wurtzite BeO, -0.75% [0001] uniaxial strain
functional: PET-OMAD-S (machine-learned potential)
strain-induced change in total energy: 0.550 meV/atom
uniaxial stress (tension positive): -3.422 GPa

HfZr<sub>2</sub>RuN<sub>4</sub> (P-6m2, #187), in the HfZr<sub>2</sub>TiN<sub>4</sub> lattice
functional: r²SCAN
near-Fermi-level density of states (DOS, window half-width ≈ 0.2 eV): 0.462 states/eV per atom

Pt4AgTi5 (Pmmm)
functional: r²SCAN
theoretical density: 12.06 g cm⁻³
avg. NN distance r<sub>NN</sub>: 2.758 angstrom
lattice parameter a: 2.807 angstrom
b lattice parameter: 3.928 angstrom
lattice parameter c: 14.08 angstrom
average distance between Ti and its 12 nearest neighbours: 2.801 angstrom

Ti<sub>2</sub>Ni<sub>2</sub>GeSi (R3m, #160)
functional: r²SCAN
calculated direct gap E<sub>g</sub>,dir: 1.199 eV

RbCl<sub>2</sub> (C2/m, #12)
functional: r²SCAN
volume: 35.9 Å³/atom

FeCo3Ni2Zn2N2 (Fmmm)
functional: r2SCAN+rVV10
volume: 10.4 Å³/atom

IrPdCuGa (F-43m, #216), (001) in-plane biaxial strain of -2%
functional: rev-vdW-DF2
lowest zone-center optical phonon frequency (negative if imaginary): 127.5 cm^-1

Ta<sub>4</sub>RuCo (I422, #97)
functional: GGA-PBEsol
lowest zone-center optical phonon frequency (negative if imaginary): 87.64 cm^-1